DFT results

Q: What does transition-state theory on r2SCAN+rVV10 give for the reaction [C2H3O2]* + RuCp2 → C5H5* + [C2H3O2]Ru(C5H5) (RuCp2 = bis(cyclopentadienyl)ruthenium) at a full inhibitor layer of acetic acid (bound by AcOH + OH* → C2H3O2* + H2O; 3.4 per nm²), less one molecule per cell, on amorphous SiO2 with 4.1×10¹⁴ OH/cm² (lateral cell area 1.45 nm², under 10 Pa of gas) (remark: not checked against measurements; from a constrained structure, not a true saddle; one patch of a glass that a learned potential made; the slab has a lower form; with estimated vibrations)?
A: The log10 of the site-normalised net rate (s⁻¹) at 150 °C, parallel reactions not considered is -30.0, the log10 of the site-normalised net rate (s⁻¹) at 250 °C, parallel reactions not considered is -24.4 and the log10 of the site-normalised net rate (s⁻¹) at 350 °C, parallel reactions not considered is -20.6.